Computed values

| Crystal | Case | Theory | Remark | out-of-plane zero-field polarization of the structure at the film center, relative to cubic fluorite [μC cm⁻²] | Dielectric displacement at the film centre [μC cm⁻²] | Through-thickness strain in the middle of the film relative to bulk strained to the same in-plane lattice [%] | Average out-of-plane polar cation–anion displacement in the bulk [Å] |
|---|---|---|---|---|---|---|---|
| W/o-Hf0.5Zr0.5O2/W stack in short circuit ((001)-oriented Pca2_1 film, (110)-oriented metal) | 8 cation layers thick, ordered alloy under +1% biaxial strain, bcc W strained to match the film, abrupt interfaces, single domain, polarization relative to cubic fluorite | r2SCAN+rVV10 | not checked against measurements | 56.3 | 57.1 | -0.3 | 0.28 |
| a shorted capacitor of polar (Pca21) Hf0.5Zr0.5O2 (001) between Zr-ended ZrB2(0001) electrodes | 8 cation planes thick, ordered alloy, AlB2-type ZrB2 strained to fit the film, abrupt single-domain model, polarization counted from cubic fluorite | r2SCAN+rVV10 | not checked against measurements; the film became distorted at an interface | 48.8 | 47.7 | 0.2 | 0.29 |